Computed values

DFT-HSE06 run on cubic Rh2CuO4, neutral Cu monovacancy, 28-atom cell, μi = μi(pure element) (remark: doubtful: it includes the strain energy of another functional's geometry) finished: formation energy = 2.23 eV
r²SCAN+rVV10 run on Au2Pd3Sr (P6/mmm, No. 191), La incorporated on the Sr sublattice, 1 of 6 replaced finished: DOS within ~0.4 eV of EF = 0.488 states/eV per atom
WC run on Ti2Sb2TeSe (Imm2) finished: DOS within ~0.4 eV of EF = 0.339 states/eV per atom
DFT-PBEsol run on Mg3Pd4Al (I4/mmm), neutral Pd vacancy, 32-atom cell finished: DOS within ~0.4 eV of EF = 0.387 states/eV per atom
BLYP run on GaAlIn6As2Sb6 (Cm, No. 8) finished: computed energy gap = 0.00 eV
r²SCAN+D4 run on Al3Ga7 (C2/m, No. 12), (110)-oriented surface, 7.7 Å thick finished: vacuum work function = 4.48 eV
DFT-HSE06 run on PtRh2ScB (P4/mmm, No. 123) finished: DOS within ~0.4 eV of EF = 0.068 states/eV per atom
DFT-r2SCAN run on SnHf3N2 (P6_3/mmc, No. 194), neutral N monovacancy, calculated in a cell of 36 atoms finished: mean radial displacement of the defect's first coordination shell (positive outward) = 0.025 angstrom, greatest distance moved by any host atom = 0.046 angstrom
DFT-HSE06 run on TlLi2AsS4 (I-42m, No. 121) finished: computed minimum direct band gap = 2.447 eV, harmonic mean of the directional hole effective masses = 0.707 mₑ
DFT-HSE06 run on SnRh3Sr2 (R-3m, No. 166), Bi incorporated on the Sn sublattice, 1 of 4 replaced finished: ΔE_sub = 0.34 eV
EAM (force field) run on Pd2NiAu (R-3m), (11-20) surface, 6.9 Å film finished: specific surface energy = 1.54 J m⁻²
PET-MAD-S 1.6 (machine-learned potential) run on InPdPtLa (P-6m2, No. 187), (11-20)-oriented surface, 9.2 Å thick finished: specific surface energy = 1.09 J m⁻²
DFT-PBEsol run on CaO2 (Immm, No. 71), (001)-oriented surface, 9.1 Å thick finished: computed energy gap = 1.83 eV
DD-r²SCANH run on keatite (SiO2) (P4_32_12, No. 96), Se incorporated on the Si sublattice (site 1 of 2), 1 of 12 replaced finished: computed largest Eg near the Fermi energy = 8.341 eV, computed gap between the highest occupied and lowest unoccupied levels = 8.341 eV [measured: undoped SiO2 (amorphous): band gap = 8.9 eV (approximate)]
MACE-MPA-0+D3(BJ) (machine-learned potential) run on Be2Ge2PSbAs2 (C2, No. 5) finished: ΔHf = -0.10 eV per atom
DFT-PBEsol run on Pt2Fe (I4/mmm, No. 139) (remark: doubtful) finished: magnetocrystalline anisotropy energy (MAE, easy axis positive) = 1.077 meV atom⁻¹, magnetocrystalline anisotropy constant K (K > 0 for an easy axis) = 12.37 MJ/m³